crystal & space group & theory & shear modulus (Hill average) [GPa] & Young's modulus (Hill average) [GPa] & elastic constant C11 [GPa] & elastic constant C12 [GPa] & elastic constant C13 [GPa] & elastic constant C33 [GPa] \\
\hline
Hf2NbSb & P4/mmm & MACE-MPA-0 (machine-learned potential) & 61.50 & 159.3 & 201.6 & 102.7 & 78.73 & 242.5 \\